Simulation summary

Compound, Symmetry, System, Theory, Remark, Electron effective mass [m_0]
AtCoO6Ra, P312, -, SCAN+rVV10, -, 0.90
RbKOsO2F4, Cm, -, DFT (PBEsol), -, 4.26
KLi2LuSb2, C2/m, -, DFT (PBEsol), doubtful, 0.51
Y2CBr2, R-3m, -, optB88-vdW, -, 0.49
S8Sb4Si, F-43m, -, DFT (r2SCAN), -, 0.35
SeTeZn2, Cm, -, DFT (PBEsol), -, 0.09
BaBiCuTe3, P21/m, -, DFT (r2SCAN), -, 0.24
MgCdO2, Pmmn, -, MS0, -, 0.24
CaMgO6Ti2, Pmn21, -, DFT (r2SCAN), doubtful, 1.10
Be2HgSe2Te2Zn, Cm, -, DFT (PBEsol), doubtful: the gap is so narrow that the bands may be inverted, 0.10
Ga5BN6, P-62m, -, rev-vdW-DF2, -, 0.27
CaF8Mg3, Pm-3m, -, HLE16, -, 0.63
Br5Na3Rb2, C2/m, -, DFT (LDA), -, 0.33
ScInS3, P21/m, -, HSEsol, -, 0.83
MgSn2O3, Pmmn, "sheet, 2 layers", rVV10, -, 0.58
Ba4Ge3Si5, R3, -, DFT (r2SCAN), doubtful: the gap is so narrow that the bands may be inverted, 0.45
BeHg6MgS8, F-43m, -, revTPSS, -, 0.08
KNaNbO6Ta, Pmmm, -, DFT (r2SCAN), -, 0.42
CsH2O4P, Fdd2, -, DFT (PBEsol), -, 0.47
MgO3Si, Cm, -, DFT (PBEsol), -, 0.39
Y3In3Se5S, Cm, -, DFT (LDA), doubtful, 0.41
Lu8O8H7F, R3m, -, r²SCAN+rVV10, -, 0.85
Mg5S3SeTe, Cm, -, DFT (r2SCAN), doubtful, 0.32
Al5As2N3, C2, -, DFT (LDA), -, 0.28